First-principles data

With HSE06 hybrid DFT, we obtain for the nitrogen-vacancy–hydrogen complex near the interface of Al₂O₃-capped GaN(0001) (0.9 Å into the GaN from its (0001̄) nitrogen-face interface with Al₂O₃ (interface 2)) (remark: one site in one model; not checked against measurements) a binding energy (positive if bound) relative to a free H atom (charge 0 before and after) of 2.38 eV.